DFT results

- α-Al2O3 [R-3c], C on Al's site next to interstitial H, charge -1, spin 1/2, about C1 symmetry, nucleus: Al with 6 O at 1.83 to 2.02 Å, 2.94 Å from the atom with the most spin: DD-PBE0 on HSE06 geometries (remark: this charge is never the stable one) quadrupole coupling eQVzz/h of ²⁷Al 8.26 MHz, net spin on the atom (in its Voronoi cell) 0.002 electrons
- baddeleyite-type HfO2, H_i-Al_Hf associate, charge +1, spin 1/2, about C1 symmetry, nucleus: Hf with 7 O at 2.01 to 2.29 Å, 2.13 Å from the atom with the most spin: PBEsol on HSE06 geometries (remark: a lower, rearranged state exists; the isotropic part lacks core polarization) isotropic ¹⁷⁷Hf hyperfine coupling a -15.7 MHz, axial ¹⁷⁷Hf hyperfine coupling b (A∥ = a + 2b) -0.71 MHz